According to r²SCAN, Ba4Sc3NpO12 [Im-3m] (no spin) has a ρ_calc of 6.29 g/cm^3, a cohesive energy of 6.28 eV/atom and a total DOS at the Fermi energy of 0.463 per eV per atom. At the r²SCAN level, Cs₂NdYTe₄ [No. 10] shows a ρ_calc of 5.11 g/cm^3 and a formation energy with respect to competing phases of 3 meV/atom.